{"formula": "amorphous Al₂O₃ surface bearing 7.2 OH groups per nm²", "case": "reaction C10H23Si* + H2 → C10H24Si + H* at a full inhibitor layer of (dimethylamino)dimethyl(octyl)silane (bound by SiMe2(nOct)(NMe2) + H* → SiC10H23* + C2H7N; 2.7 per nm²), 1.11 nm² supercell", "xc": "rev-vdW-DF2//r²SCAN+rVV10", "remark": "r2SCAN+rVV10 missed its lab check on layers' densities and losses; one patch of a glass that a learned potential made; the slab has a lower form", "reaction energy before product desorption, relative to the separated reactants [eV]": 0.95, "reaction energy from the separated reactants to the separated products [eV]": 1.85, "gaseous product desorption energy [eV]": 0.90}
{"formula": "pristine cubic TaN(100), distorted", "case": "reaction Ru(chd)(CO)3 → RuC9H8O3* (in which its C bonds to the surface's N; Ru(chd)(CO)3 = tricarbonyl(1,3-cyclohexadiene)ruthenium), 1.54 nm² supercell", "xc": "r²SCAN+rVV10", "remark": "a structure isn't fully relaxed; the ideal slab's distortion is peculiar to this cell", "C–N separation at the saddle point for the bond that forms [angstrom]": 2.02, "minimum possible magnitude of the transition state's imaginary frequency [cm⁻¹]": 197}
{"formula": "OH-terminated a-MoO₃ (4.1 OH/nm²) as a model for molybdenum native oxide", "case": "reaction [C2H5O]* + Ru(EtCp)2 → EtCp* + [C2H5O]Ru(EtCp) (Ru(EtCp)2 = bis(ethylcyclopentadienyl)ruthenium) at a full inhibitor layer of ethanol (bound by EtOH + OH* → C2H5O* + H2O; 3.4 per nm²), 1.46 nm² supercell", "xc": "optB88-vdW//r²SCAN+rVV10", "remark": "not checked against measurements; one patch of a glass that a learned potential made", "reaction energy from the separated reactants to the separated products [eV]": 2.11}
{"formula": "clean molybdenum (110) surface", "case": "reaction C8H17S* → C8H16 + SH* at a full inhibitor layer of 1-octanethiol (bound by OctSH → C8H17S* + ½ H2; 5.9 per nm²), 1.54 nm² supercell", "xc": "transition-state theory on r²SCAN+rVV10", "remark": "this method missed its lab check on layers' densities and losses; a higher saddle may lie on the way; with estimated vibrations", "Arrhenius Ea of the forward reaction at 250 °C [eV]": 1.97, "base-10 logarithm of the forward frequency factor in s⁻¹ at 250 °C": 13.4, "log10 of the forward reaction rate constant in s⁻¹, T = 250 °C": -5.6, "log10(k_−1/s⁻¹) for the reverse step at 250 °C": 8.8}
{"formula": "clean NiAl(110) surface", "case": "reaction MoO2Cl2 → MoOCl2* + O* at a full inhibitor layer of butanethiol (bound by BuSH → C4H9S* + ½ H2; 6.5 per nm²), less one molecule per cell,, lateral cell area 0.92 nm², under 10 Pa of gas", "xc": "transition-state theory on r²SCAN+rVV10", "remark": "not checked against measurements; from a constrained structure, not a true saddle; the adsorbed precursor is ionized, so this holds only at about one per cell; the inhibitors move aside, over an unknown barrier; the rate leaves out the wait in a deeper state, so may be far too fast; the reference layer relaxed to a lower form; the top may be a constrained point on the way into the layer; with estimated vibrations", "lg(A/s⁻¹) for the forward reaction of the adsorbed reactant, T = 400 °C": 12.2, "base-10 logarithm of the unimolecular rate constant from the adsorbed state in s⁻¹ at 400 °C": 5.6}
{"formula": "clean tungsten (110) surface", "case": "reaction [C3H4F3S]* + MoCl5 → Cl* + [C3H4F3S]MoCl4* at a full inhibitor layer of CF3C2H4SH (bound by CF3C2H4SH → C3H4SF3* + ½ H2; 6.1 per nm²), less one molecule per cell,, lateral cell area 1.48 nm², under 10 Pa of gas", "xc": "transition-state theory on r²SCAN+rVV10", "remark": "not checked against measurements; from a constrained structure, not a true saddle; the reference layer relaxed to a lower form; the top may be a constrained point on the way into the layer; with estimated vibrations", "activation energy of the reaction from the adsorbed state, from the local Arrhenius slope at 400 °C [eV]": 0.77, "lg(A/s⁻¹) for the forward reaction of the adsorbed reactant, T = 400 °C": 11.8, "base-10 logarithm of the unimolecular rate constant from the adsorbed state in s⁻¹ at 400 °C": 6.0, "log10(k_−1/s⁻¹) for the reverse step at 400 °C": -13.5, "lg of the reactive collision probability at the surface at 400 °C": -7.7}
{"formula": "Si0.5Ge0.5(100), with OH on each dimer's Si and H on its Ge, on alternate sides of the row", "case": "reaction Ge-H* + RuO4 → Ge-(RuO4·H)*, 1.22 nm² cell", "xc": "r²SCAN+rVV10", "remark": "this method missed its lab check on barriers; its electronic state is in doubt; one random arrangement of the alloy", "ETS − E(separated reactants) [eV]": -0.66}
{"formula": "clean TiN(100) surface", "case": "HfCl4 adsorbed on a full inhibitor layer of trimethoxy(propyl)silane (bound by Si(nPr)(OMe)3 → SiC5H13O2* + CH3O*; 1.7 per nm²), less one molecule per cell,, 1.78 nm² supercell", "xc": "optB88-vdW//r²SCAN+rVV10", "remark": "not checked against measurements; its electronic state is in doubt", "molecular ΔE_ads (negative for binding) [eV]": -3.39}
{"formula": "Si(100)-(2×1):Cl with one Cl per dimer atom", "case": "reaction Hf(NEtMe)4 → Hf(NEtMe)3* + NEtMe* (opening one of the surface's Si-Si bonds; Hf(NEtMe)4 = tetrakis(ethylmethylamido)hafnium), lateral cell area 1.18 nm², under 10 Pa of gas", "xc": "transition-state theory on r²SCAN+rVV10", "remark": "this method missed its lab check on sticking probabilities; a higher saddle may lie on the way; a lower path may exist; an electron probably moves on adsorption; crowded by its periodic images; the product can fall back, so it assumes a further step that takes 1 s; with estimated vibrations", "log10(net TOF / s⁻¹) at 150 °C, without competing reactions": -38.0, "log10(net TOF / s⁻¹) at 250 °C, without competing reactions": -34.4, "log10(net TOF / s⁻¹) at 350 °C, without competing reactions": -32.0, "log10(net TOF / s⁻¹) at 450 °C, without competing reactions": -30.3}
{"formula": "methylated amorphous SiO2 (a model of SiOCH), with 2.8 Si-CH3 and 1.4 OH per nm², carrying the product of O-H* + Mo(PhEt)2 → O-Mo(PhEt)(PhEt·H)*", "case": "reaction Mo(PhEt)(PhEt·H)* + H2 → MoH(PhEt)(PhEt·H)* + H* (with that H on an atom that held the fragment), lateral cell area 1.45 nm², under 10 Pa of gas", "xc": "transition-state theory on rev-vdW-DF2//r²SCAN+rVV10", "remark": "not checked against measurements; a lower path may exist; one patch of a glass that a learned potential made; the precursor's own reaction is doubtful; the slab may have a lower form; with estimated vibrations", "base-10 logarithm of the unimolecular rate constant from the adsorbed state in s⁻¹ at 250 °C": -0.2}
{"formula": "Ge(100)-(2×1):H with one H per dimer atom", "case": "reaction Ge-H* + SiCl4 → Ge-SiCl3* + HCl, lateral cell area 1.28 nm², under 10 Pa of gas", "xc": "transition-state theory on rev-vdW-DF2//r²SCAN+rVV10", "remark": "this method missed its lab check on sticking probabilities; with estimated vibrations", "log10(net TOF / s⁻¹) at 150 °C, without competing reactions": -15.4, "log10(net TOF / s⁻¹) at 250 °C, without competing reactions": -12.4, "log10(net TOF / s⁻¹) at 350 °C, without competing reactions": -10.3, "log10(net TOF / s⁻¹) at 450 °C, without competing reactions": -8.8}
{"formula": "a-HfO₂ (F coverage: 6.7 nm⁻²)", "case": "reaction HfCl4 → HfCl3* + Cl* at a full inhibitor layer of aniline (bound by aniline → aniline*; 3.3 per nm²), 1.19 nm² supercell", "xc": "rev-vdW-DF2//r²SCAN+rVV10", "remark": "not checked against measurements; a surface atom is drawn up, over an unknown barrier; one patch of a glass that a learned potential made; the slab has a lower form", "reaction energy before product desorption, relative to the separated reactants [eV]": -0.40}
{"formula": "wurtzite CoO(0001) with 5.7 bridging OH per nm² (a model of cobalt's native oxide), carrying the product of MoO2Cl2 → MoO2Cl* + Cl*", "case": "reaction MoO2Cl* + H2 → MoHOCl(OH)*, 1.40 nm² supercell", "xc": "r²SCAN+rVV10", "remark": "other bonds change too", "net Bader charge of the reacting Mo atom at the TS [e]": 2.43, "net Bader charge of the reacting O atom at the TS [e]": -1.09}
{"formula": "hydroxylated wurtzite ZnO(0001), with 5.6 bridging OH per nm²", "case": "reaction HfCl4 → HfCl3* + Cl* at a full inhibitor layer of butanethiol (bound by BuSH + OH* → C4H9S* + H2O; 5.5 per nm²), 1.44 nm² cell", "xc": "r²SCAN+rVV10", "remark": "an unconfirmed saddle; other bonds change too; the polar slab has an unscreened field", "net Bader charge of the reacting O atom at the TS [e]": -1.29, "net Bader charge of the reacting Zn atom at the TS [e]": 1.25, "net Bader charge of the reacting Hf atom at the TS [e]": 2.40, "net Bader charge of the reacting Cl atom at the TS [e]": -0.67}
{"formula": "bare Pt(111)", "case": "reaction C4H9S* + H2O → BuSH + OH* at a full inhibitor layer of butanethiol (bound by BuSH → C4H9S* + ½ H2; 5.4 per nm²), 1.67 nm² cell", "xc": "rev-vdW-DF2//r²SCAN+rVV10", "remark": "r2SCAN+rVV10 missed its lab check on layers' densities and losses; the reference surface relaxed to a lower form", "activation energy from the adsorbed state [eV]": 1.84, "ETS − E(separated reactants) [eV]": 1.68, "reaction energy before product desorption, relative to the separated reactants [eV]": 1.66, "reaction energy from the separated reactants to the separated products [eV]": 1.93, "gaseous product desorption energy [eV]": 0.27}
{"formula": "clean rhodium (111) surface", "case": "reaction MoCl5 → MoCl4* + Cl* at a full inhibitor layer of (dimethylamino)trimethylsilane (bound by SiMe3(NMe2) → SiC5H14N* + ½ H2; 2.0 per nm²), less one molecule per cell,, lateral cell area 0.99 nm², under 10 Pa of gas", "xc": "transition-state theory on optB88-vdW//r²SCAN+rVV10", "remark": "not checked against measurements; its electronic state is in doubt; r2SCAN+rVV10's magnetism here may be an artefact; with estimated vibrations", "log10(net TOF / s⁻¹) at 250 °C, without competing reactions": 4.1, "log10(net TOF / s⁻¹) at 400 °C, without competing reactions": 4.1, "log10(net TOF / s⁻¹) at 550 °C, without competing reactions": 4.0}